Computed values

r2SCAN+D3(BJ) gives Ga2Al5As2Sb5 (space group #160) a computed minimum direct band gap of 0.701 eV. DD-RSH-CAM gives CaSnP2O8 (space group #12) a computed minimum direct band gap of 8.329 eV. hybrid DFT (HSE06) predicts that SrSc2O4 (space group Pnma) has a computed minimum direct band gap of 5.170 eV. hybrid DFT (HSE06) predicts that the rubidium silver fluoride RbAgF2 (space group #166) has a computed minimum direct band gap of 5.295 eV. hybrid DFT (HSE06) gives MgTi2O5 (space group Cmcm) a computed minimum direct band gap of 4.559 eV. Experimentally, it has a band gap of 3.4 eV (pseudobrookite). r2SCAN+rVV10 predicts that HgSc2SeTe3 (space group #1) (on the lattice of HgAl2SeTe3) has a computed minimum direct band gap of 1.671 eV. DFT (LDA) predicts that CaCu2SiS4 (space group #121) has a computed minimum direct band gap of 1.901 eV. DFT (r2SCAN) gives ordered AlAs0.4Sb0.6 (space group #119) (-2% biaxial strain in the (001) plane) a computed minimum direct band gap of 1.136 eV. DFT (r2SCAN) predicts that the magnesium cadmium zinc sulfide Mg2CdZn2S5 (space group #119) has a computed minimum direct band gap of 2.644 eV. DFT (PBEsol) gives Ga2Al2P3Sb (space group #160) (+2.25% shear strain between [0001] and [1-100]) (remark: doubtful: the gap is so narrow that the bands may be crossed or inverted) a computed minimum direct band gap of 0.061 eV. hybrid DFT (HSE06) gives B4P2AsSb (space group #25) a computed minimum direct band gap of 1.456 eV. hybrid DFT (HSE06) gives the lead selenide PbSe (space group #166) a computed minimum direct band gap of 0.279 eV. In the lab, PbSe (rocksalt, Fm-3m) shows a smallest direct gap of 0.29 eV (300 K). TASK gives Ba2Mg2SeS3 (space group #25) (+2% uniaxial strain along [001]) a computed minimum direct band gap of 3.586 eV. hybrid DFT (HSE06) predicts that Rh2O3(II)-type Ga2O3 (+2% biaxial strain in the (100) plane, other dimensions held) has a computed minimum direct band gap of 3.979 eV. As measured, unstrained Ga2O3 (β, C2/m) has a smallest direct gap of 4.9 eV (ARPES). hybrid DFT (HSE06) gives the beryllium cadmium zinc sulfide Be3Cd2Zn2S7 (space group #160) a computed minimum direct band gap of 2.838 eV. DD-RSH-CAM predicts that the titanium platinum silicide TiPtSi (space group #216) (+3% biaxial strain in the (110) plane, other dimensions held) has a computed minimum direct band gap of 2.172 eV. r2SCAN+D3(BJ)-ATM gives the cesium yttrium lutetium sulfide Cs2YLuS4 (space group #164) a computed minimum direct band gap of 3.218 eV. CAM-B3LYP gives the cadmium lead gallium oxide CdPb3Ga4O10 (space group #1) a computed minimum direct band gap of 6.563 eV. DSH gives InAl2B2N5 (space group #44) (+1.5% uniaxial strain along [001]) a computed minimum direct band gap of 4.141 eV. DFT (LDA) gives Al3P2As (space group #25) a computed minimum direct band gap of 1.330 eV. DFT (LDA) predicts that the lithium thallium gallium sulfide Li2TlGaS4 (space group #82) has a computed minimum direct band gap of 1.721 eV. HISS predicts that chalcopyrite CdSnAs2 (+2% uniaxial strain along [110]) has a computed minimum direct band gap of 0.558 eV. When unstrained CdSnAs2 (chalcopyrite, I-42d) is measured, the band gap is 0.26 eV (0 K). r2SCAN50 gives Ga3AlP2Sb2 (space group Cmm2) a computed minimum direct band gap of 2.901 eV. MN15 predicts that the magnesium gold gallium selenide Mg2AuGaSe4 (space group #121) (at 6 GPa) has a computed minimum direct band gap of 3.661 eV. PBEsol+D3(BJ) gives AsPO2F6 (space group #2) a computed minimum direct band gap of 4.975 eV. optB88-vdW gives ordered MgSe0.4Te0.6 (space group #119) (+0.8% uniaxial strain along [001]) a computed minimum direct band gap of 2.139 eV. hybrid DFT (HSE06) predicts that RbHS (space group #87) has a computed minimum direct band gap of 4.374 eV. DD-r2SCANH predicts that H2HgNCl (space group #51) (+1% uniaxial strain along [010]) has a computed minimum direct band gap of 5.102 eV. hybrid DFT (HSE06) predicts that ZnAlSbTe (space group #160) (+2% uniaxial strain along [1-100], other dimensions held) has a computed minimum direct band gap of 1.890 eV. DD-r2SCANH gives the magnesium zinc oxide Mg5ZnO6 (space group #123) a computed minimum direct band gap of 7.101 eV. hybrid DFT (HSE06) gives Sr6S5 (space group C2/m) a computed minimum direct band gap of 0.801 eV. hybrid DFT (HSE06) predicts that the silver rhodium sulfide AgRhS2 (space group #164) has a computed minimum direct band gap of 1.312 eV.